At the harmonic transition-state theory on optB88-vdW//rev-vdW-DF2 level, the reaction TaH2(NH2)Cp2* → TaH(NH2)Cp2* + H* on N-terminated ε-TaN(10-11) (remark: the same calculation in rev-vdW-DF2 missed its lab check on barriers; an H atom lies under the surface at this top, so a lower path may exist) shows a log10 of the forward rate constant in s⁻¹ (200 °C) of 4.9, a log10 of the forward rate constant in s⁻¹ (300 °C) of 6.3 and a log10 of the forward rate constant in s⁻¹ (400 °C) of 7.3.

At the harmonic transition-state theory on r2SCAN+rVV10//rev-vdW-DF2 level, MeC(NMe)2* + H2O2* → MeC(NMe)(NHMe)* + OOH* on Co(0001) (HMe-amd: N,N'-dimethylacetamidine, Me-amd: N,N'-dimethylacetamidinate) (remark: the same calculation in rev-vdW-DF2 missed its lab check on barriers; a reactant or product has no intact minimum) shows a log10 of the forward rate constant in s⁻¹ (200 °C, per site at unit coverages) of 10.7, a log10 of the forward rate constant in s⁻¹ (300 °C, per site at unit coverages) of 10.8 and a log10 of the forward rate constant in s⁻¹ (400 °C, per site at unit coverages) of 10.9.

At the harmonic transition-state theory on r2SCAN+rVV10//rev-vdW-DF2 level, the reaction Ir(CH2CHCHCH2)(Cp)* → Ir(CH2CHCHCH2)* + (Cp)* on Ir(211) precovered with 5.5 H per nm² (1.82 nm² cell) (remark: the same calculation in rev-vdW-DF2 missed its lab check on clean surfaces' barriers; the barrier may be far too high, as the path may not begin at the reactant's lowest pose; DFT didn't follow the whole path; may be too fast, as any rise to the separated fragments isn't counted) shows a log10 of the forward rate constant in s⁻¹ (200 °C) of -3.2, a log10 of the forward rate constant in s⁻¹ (300 °C) of -0.6, a log10 of the forward rate constant in s⁻¹ (400 °C) of 1.3 and a log10 of the reaction probability per collision from the gas (300 °C, if the layer doesn't block it) of 0.0.

According to harmonic transition-state theory on r2SCAN+rVV10//rev-vdW-DF2, surface decomposition of AlFI2* to AlI2* + F* on the Al termination of Ni2Al3(10-11) (remark: the same calculation in rev-vdW-DF2 missed its lab check on barriers) has a log10 of the forward rate constant in s⁻¹ (200 °C) of 6.3, a log10 of the forward rate constant in s⁻¹ (300 °C) of 7.4, a log10 of the forward rate constant in s⁻¹ (400 °C) of 8.2, a log10 of the backward rate constant in s⁻¹ (300 °C, per site at unit coverages) of 9.9 and a log10 of the reaction probability per collision from the gas (300 °C) of 0.0.

According to harmonic transition-state theory on rev-vdW-DF2, the reaction Rh(C2H4)2(acac)* → Rh(C2H4)(acac)* + C2H4* on Rh(211) precovered with 7.9 O per nm² (1.78 nm² cell, acac: acetylacetonate) (remark: this method missed its lab check on clean surfaces' barriers; the surface itself rearranges; DFT didn't follow the whole path; may be too fast, as any rise to the separated fragments isn't counted) has a log10 of the forward rate constant in s⁻¹ (200 °C) of 0.3, a log10 of the forward rate constant in s⁻¹ (300 °C) of 2.5 and a log10 of the forward rate constant in s⁻¹ (400 °C) of 4.0.

According to harmonic transition-state theory on r2SCAN+rVV10//rev-vdW-DF2, the reaction SiCl2* → SiCl* + Cl* on Co/Si-terminated CoSi2(110) (remark: the same calculation in rev-vdW-DF2 missed its lab check on barriers) has a log10 of the forward rate constant in s⁻¹ (200 °C) of 9.6, a log10 of the forward rate constant in s⁻¹ (300 °C) of 10.1, a log10 of the forward rate constant in s⁻¹ (400 °C) of 10.5, a log10 of the backward rate constant in s⁻¹ (300 °C, per site at unit coverages) of 4.1 and a log10 of the reaction probability per collision from the gas (300 °C) of 0.0.

According to harmonic transition-state theory on rev-vdW-DF2, the reaction Hf(CH3O)(MeCp)(CH3)* → Hf(CH3O)(CH3)* + (MeCp)* on Si-terminated HfSi(210) (axes b < c < a) (remark: this method missed its lab check on barriers; the barrier may be too low, as DFT didn't follow the whole path; a much lower path may exist) has a log10 of the forward rate constant in s⁻¹ (200 °C) of -6.0, a log10 of the forward rate constant in s⁻¹ (300 °C) of -2.6, a log10 of the forward rate constant in s⁻¹ (400 °C) of -0.2 and a log10 of the backward rate constant in s⁻¹ (300 °C, per site at unit coverages) of 5.6.

At the harmonic transition-state theory on RPBE//rev-vdW-DF2 level, the reaction Al(CH3CH(CH2)CH3)3* → Al(CH3CH(CH2)CH3)2* + CH3CH(CH2)CH3* on Al-terminated RuAl(100) precovered with 1.9 tmm per nm² (1.61 nm² cell, tmm: trimethylenemethane) (remark: may be too fast, as any rise to the separated fragments isn't counted; the reactant is unbound in this method, so this means little) shows a log10 of the forward rate constant in s⁻¹ (200 °C) of -5.4, a log10 of the forward rate constant in s⁻¹ (300 °C) of -2.4 and a log10 of the forward rate constant in s⁻¹ (400 °C) of -0.3.

According to harmonic transition-state theory on optB88-vdW//rev-vdW-DF2, cleavage of AlBrI* into AlI* + Br* on a D0₂₃ ZrAl3(110) slab terminated by Al (remark: the same calculation in rev-vdW-DF2 missed its lab check on barriers) has a log10 of the forward rate constant in s⁻¹ (200 °C) of 9.7, a log10 of the forward rate constant in s⁻¹ (300 °C) of 10.2, a log10 of the forward rate constant in s⁻¹ (400 °C) of 10.5 and a log10 of the backward rate constant in s⁻¹ (300 °C, per site at unit coverages) of 11.2.

At the harmonic transition-state theory on r2SCAN+rVV10//rev-vdW-DF2 level, the elementary step N2H4* → NH2NH* + H* on I-covered Mo(321) with 6.3 preadsorbed I atoms per nm² (1.11 nm² cell) (remark: the same calculation in rev-vdW-DF2 missed its lab check on clean surfaces' barriers; the barrier may be too high, as the path starts above the reactants' lowest state) shows a log10 of the forward rate constant in s⁻¹ (200 °C) of 8.7, a log10 of the forward rate constant in s⁻¹ (300 °C) of 9.4, a log10 of the forward rate constant in s⁻¹ (400 °C) of 9.9 and a log10 of the backward rate constant in s⁻¹ (300 °C, per site at unit coverages) of 0.7.

At the harmonic transition-state theory on rev-vdW-DF2 level, the reaction AlH2(iPr-amd)* → AlH(iPr-amd)* + H* on Al/Cu-terminated η2-CuAl(001) (axes b < c < a) (iPr-amd: N,N'-diisopropylacetamidinate) (remark: this method missed its lab check on barriers) shows a log10 of the forward rate constant in s⁻¹ (200 °C) of 3.6, a log10 of the forward rate constant in s⁻¹ (300 °C) of 5.4, a log10 of the forward rate constant in s⁻¹ (400 °C) of 6.6, a log10 of the backward rate constant in s⁻¹ (300 °C, per site at unit coverages) of 5.5 and a log10 of the reaction probability per collision from the gas (300 °C) of 0.0.

At the harmonic transition-state theory on r2SCAN+rVV10//rev-vdW-DF2 level, the reaction Ru(acac)2(CO)2* + O* → Ru(acac)2(CO)* + CO2* on Ru(10-15) precovered with 5.9 O per nm² (1.69 nm² cell, acac: acetylacetonate) (remark: the same calculation in rev-vdW-DF2 missed its lab check on clean surfaces' barriers; the layer rearranges into a higher form than its reference, and a lower one may exist; the search may have missed a lower arrangement of the layer; the barrier may be too low, as DFT didn't follow the whole path; DFT didn't follow the whole path; may be too fast, as any rise to the separated fragments isn't counted) shows a log10 of the forward rate constant in s⁻¹ (200 °C, per site at unit coverages) of -6.7, a log10 of the forward rate constant in s⁻¹ (300 °C, per site at unit coverages) of -3.1 and a log10 of the forward rate constant in s⁻¹ (400 °C, per site at unit coverages) of -0.6.

At the harmonic transition-state theory on r2SCAN+rVV10//rev-vdW-DF2 level, the reaction AlCpCl2* → AlCl2* + (Cp)* on Al-terminated NiAl(100) (remark: the same calculation in rev-vdW-DF2 missed its lab check on barriers; an adsorbate's ring lies on the surface, and has nearly left its metal) shows a log10 of the forward rate constant in s⁻¹ (200 °C) of 13.0, a log10 of the forward rate constant in s⁻¹ (300 °C) of 13.1 and a log10 of the forward rate constant in s⁻¹ (400 °C) of 13.1.

At the harmonic transition-state theory on RPBE//rev-vdW-DF2 level, cleavage of SiH2Cl2* into SiH2Cl* and Cl* on CoSi(100) with Co/Si termination and 1.9 preadsorbed EtCp per nm² (1.56 nm² cell) (remark: it may split as it lands; the barrier may be too high, as the path starts above the reactants' lowest state) shows a log10 of the forward rate constant in s⁻¹ (200 °C) of 8.0, a log10 of the forward rate constant in s⁻¹ (300 °C) of 8.8 and a log10 of the forward rate constant in s⁻¹ (400 °C) of 9.4.

According to harmonic transition-state theory on RPBE//rev-vdW-DF2, dissociation of adsorbed SiH2Cl2 into SiH2Cl* and Cl* on Si-terminated NbSi2(10-12) bearing 7.8 CH3O per nm² (1.53 nm² cell) (remark: the surface itself rearranges; an adsorbed state may be short-lived; it may split as it lands; the layer rearranges into a higher form than its reference, and a lower one may exist; only an estimate, as no saddle converged; further bonds break past the saddle; the reactant is unbound in this method, so this means little) has a log10 of the forward rate constant in s⁻¹ (200 °C) of -18.4, a log10 of the forward rate constant in s⁻¹ (300 °C) of -13.4 and a log10 of the forward rate constant in s⁻¹ (400 °C) of -9.8.

According to harmonic transition-state theory on optB88-vdW//rev-vdW-DF2, the decomposition of adsorbed cyclo[C(CH3)(SiCl2)CHCHCHCH] into the adsorbates cyclo[C(CH3)(SiCl)CHCHCHCH] and Cl on ScSi(010) terminated by Sc and Si (unit cell with c < a < b) (remark: the same calculation in rev-vdW-DF2 missed its lab check on barriers; the saddle is mainly another motion than the bond's breaking; further bonds break past the saddle) has a log10 of the forward rate constant in s⁻¹ (200 °C) of 11.2, a log10 of the forward rate constant in s⁻¹ (300 °C) of 11.5 and a log10 of the forward rate constant in s⁻¹ (400 °C) of 11.7.

According to harmonic transition-state theory on rev-vdW-DF2, the reaction HfCp(NH)Cl* → Hf(NH)Cl* + (Cp)* on Hf/N-terminated HfN(100) (remark: this method missed its lab check on barriers; the barrier may be too low, as DFT didn't follow the whole path; a much lower path may exist; DFT didn't follow the whole path) has a log10 of the forward rate constant in s⁻¹ (200 °C) of -2.0, a log10 of the forward rate constant in s⁻¹ (300 °C) of 0.7, a log10 of the forward rate constant in s⁻¹ (400 °C) of 2.5 and a log10 of the backward rate constant in s⁻¹ (300 °C, per site at unit coverages) of 3.6.

At the harmonic transition-state theory on RPBE//rev-vdW-DF2 level, Si3H8* → SiH3SiH2* + SiH3* on C54-TiSi2(111) (Si-terminated) with 10.3 CH3/nm² preadsorbed (1.36 nm² cell) (remark: the surface itself rearranges; it may split as it lands; the layer has a lower arrangement that the search missed; may include a further rebuilding of the surface; only an estimate, as no saddle converged; the reactant is unbound in this method, so this means little) shows a log10 of the forward rate constant in s⁻¹ (200 °C) of -21.7, a log10 of the forward rate constant in s⁻¹ (300 °C) of -15.6 and a log10 of the forward rate constant in s⁻¹ (400 °C) of -11.3.

At the harmonic transition-state theory on rev-vdW-DF2 level, *SiCl2OCH3 decomposition to *CH3O + *SiCl2 over the Si-terminated (021) facet of ZrSi2 (lattice constants c < a < b) (remark: this method missed its lab check on barriers) shows a log10 of the forward rate constant in s⁻¹ (200 °C) of 2.9, a log10 of the forward rate constant in s⁻¹ (300 °C) of 4.5, a log10 of the forward rate constant in s⁻¹ (400 °C) of 5.7 and a log10 of the backward rate constant in s⁻¹ (300 °C, per site at unit coverages) of 2.2.

According to harmonic transition-state theory on optB88-vdW//rev-vdW-DF2, the reaction MoH2Cp2* → MoH2(Cp)* + (Cp)* on Si-terminated tetragonal MoSi2(112) precovered with 3.0 (Cp) per nm² (1.65 nm² cell) (remark: the same calculation in rev-vdW-DF2 missed its lab check on clean surfaces' barriers; the saddle has no imaginary mode on a rigid slab; the search may have missed a lower arrangement of the layer; a lower path may have been missed; DFT didn't follow the whole path; may be too fast, as any rise to the separated fragments isn't counted) has a log10 of the forward rate constant in s⁻¹ (200 °C) of -5.2, a log10 of the forward rate constant in s⁻¹ (300 °C) of -1.8, a log10 of the forward rate constant in s⁻¹ (400 °C) of 0.5 and a log10 of the reaction probability per collision from the gas (300 °C, if the layer doesn't block it) of -10.2.

At the harmonic transition-state theory on rev-vdW-DF2 level, the reaction Ni(CH2CHCH2)(Cp)* → Ni(cyclo[CCHCHCHCH])(CH2CHCH2)* + H* on Ni/Si-terminated NiSi(111) precovered with 5.2 Cl per nm² (1.16 nm² cell) (remark: this method missed its lab check on clean surfaces' barriers; the layer rearranges into a higher form than its reference, and a lower one may exist; the search may have missed a lower arrangement of the layer; may be too fast, as any rise to the separated fragments isn't counted) shows a log10 of the forward rate constant in s⁻¹ (200 °C) of 1.7, a log10 of the forward rate constant in s⁻¹ (300 °C) of 3.4, a log10 of the forward rate constant in s⁻¹ (400 °C) of 4.6 and a log10 of the reaction probability per collision from the gas (300 °C, if the layer doesn't block it) of -8.0.

According to harmonic transition-state theory on optB88-vdW//rev-vdW-DF2, surface decomposition of MoI4* to MoI3* + I* on the Si termination of Mo5Si3(110) (remark: the same calculation in rev-vdW-DF2 missed its lab check on barriers; it probably has a faster way to split; only an estimate, as no saddle converged) has a log10 of the forward rate constant in s⁻¹ (200 °C) of 7.8, a log10 of the forward rate constant in s⁻¹ (300 °C) of 8.5, a log10 of the forward rate constant in s⁻¹ (400 °C) of 9.1, a log10 of the backward rate constant in s⁻¹ (300 °C, per site at unit coverages) of -10.5 and a log10 of the reaction probability per collision from the gas (300 °C) of 0.0.

According to harmonic transition-state theory on r2SCAN+rVV10//rev-vdW-DF2, the Pt(CH3)2(CO)2* → Pt(CH2)(CH3)(CO)2* + H* elementary reaction on Si-terminated PtSi ((011) facet, axes b < a < c) with an I precoverage of 5.7 per nm² (1.58 nm² cell) (remark: the same calculation in rev-vdW-DF2 missed its lab check on clean surfaces' barriers; the surface itself rearranges; may be too fast, as any rise to the separated fragments isn't counted) has a log10 of the forward rate constant in s⁻¹ (200 °C) of -13.4, a log10 of the forward rate constant in s⁻¹ (300 °C) of -9.0, a log10 of the forward rate constant in s⁻¹ (400 °C) of -5.9 and a log10 of the reaction probability per collision from the gas (300 °C, if the layer doesn't block it) of -21.9.

According to harmonic transition-state theory on RPBE//rev-vdW-DF2, Al(CH3CH(CH2)CH3)2* + CuCl* → Al(CH3CH(CH2)CH3)2Cl* + Cu* on the Al/Cu-terminated (101) surface of θ-CuAl2 (remark: the saddle is only one stage's, and another may be higher; DFT didn't follow the whole path) has a log10 of the forward rate constant in s⁻¹ (200 °C, per site at unit coverages) of 10.9, a log10 of the forward rate constant in s⁻¹ (300 °C, per site at unit coverages) of 11.0, a log10 of the forward rate constant in s⁻¹ (400 °C, per site at unit coverages) of 11.1 and a log10 of the backward rate constant in s⁻¹ (300 °C, per site at unit coverages) of 9.7.

According to harmonic transition-state theory on r2SCAN+rVV10//rev-vdW-DF2, the elementary step MoO2* → MoO* + O* on the Si-terminated (110) surface of Mo3Si at a preadsorbed Si coverage of 14.8 nm⁻² (1.35 nm² cell) (remark: the same calculation in rev-vdW-DF2 missed its lab check on clean surfaces' barriers; the surface itself rearranges; a ligand has nearly left the adsorbed molecule; the layer has a lower arrangement that the search missed; the saddle has no imaginary mode on a rigid slab; a lower path, on which other bonds change too, may exist; the barrier may be too low, as DFT didn't follow the whole path) has a log10 of the forward rate constant in s⁻¹ (200 °C) of 7.7, a log10 of the forward rate constant in s⁻¹ (300 °C) of 8.6 and a log10 of the forward rate constant in s⁻¹ (400 °C) of 9.2.

According to harmonic transition-state theory on optB88-vdW//rev-vdW-DF2, TiCl2* + H* → TiCl* + HCl* on Ti5Si3(0001) (Si/Ti termination) (remark: the same calculation in rev-vdW-DF2 missed its lab check on barriers; the program warned about an electronic state; the path's real top is probably higher; probably too high; only an estimate, as no saddle converged) has a log10 of the forward rate constant in s⁻¹ (200 °C, per site at unit coverages) of -24.2, a log10 of the forward rate constant in s⁻¹ (300 °C, per site at unit coverages) of -17.2, a log10 of the forward rate constant in s⁻¹ (400 °C, per site at unit coverages) of -12.3 and a log10 of the backward rate constant in s⁻¹ (300 °C, per site at unit coverages) of 9.8.

At the harmonic transition-state theory on optB88-vdW//rev-vdW-DF2 level, dissociation of adsorbed Si2Cl6 into SiCl2SiCl3* and Cl* on Si-terminated NiSi2(111) bearing 5.2 CO per nm² (1.15 nm² cell) (remark: the same calculation in rev-vdW-DF2 missed its lab check on clean surfaces' barriers; the surface itself rearranges; may be too fast, as any rise to the separated fragments isn't counted) shows a log10 of the forward rate constant in s⁻¹ (200 °C) of 2.6, a log10 of the forward rate constant in s⁻¹ (300 °C) of 4.2, a log10 of the forward rate constant in s⁻¹ (400 °C) of 5.3 and a log10 of the reaction probability per collision from the gas (300 °C, if the layer doesn't block it) of -5.8.

According to harmonic transition-state theory on optB88-vdW//rev-vdW-DF2, the reaction W(cyclo[CCHCHCHCHCH])* → W* + cyclo[CCHCHCHCHCH]* on W(110) (remark: the same calculation in rev-vdW-DF2 missed its lab check on barriers; an adsorbate's ring lies on the surface, and has nearly left its metal) has a log10 of the forward rate constant in s⁻¹ (200 °C) of 5.2, a log10 of the forward rate constant in s⁻¹ (300 °C) of 6.6 and a log10 of the forward rate constant in s⁻¹ (400 °C) of 7.6.

At the harmonic transition-state theory on r2SCAN+rVV10//rev-vdW-DF2 level, the reaction SiH2I2* → SiHI2* + H* on Ni-terminated δ-Ni2Si(100) (axes b < a < c) precovered with 5.7 CO per nm² (1.05 nm² cell) (remark: the same calculation in rev-vdW-DF2 missed its lab check on clean surfaces' barriers; the layer rearranges into a higher form than its reference, and a lower one may exist; it may split as it lands; no saddle was found on the path) shows a log10 of the forward rate constant in s⁻¹ (200 °C) of 13.0, a log10 of the forward rate constant in s⁻¹ (300 °C) of 13.1 and a log10 of the forward rate constant in s⁻¹ (400 °C) of 13.1.

At the harmonic transition-state theory on r2SCAN+rVV10//rev-vdW-DF2 level, the decomposition of adsorbed cyclic CH(O)CHCHCHCH to adsorbed cyclopentadienyl and adsorbed atomic oxygen on the (111) surface of copper (remark: the same calculation in rev-vdW-DF2 missed its lab check on barriers) shows a log10 of the forward rate constant in s⁻¹ (200 °C) of 8.0, a log10 of the forward rate constant in s⁻¹ (300 °C) of 9.0, a log10 of the forward rate constant in s⁻¹ (400 °C) of 9.7 and a log10 of the backward rate constant in s⁻¹ (300 °C, per site at unit coverages) of 1.4.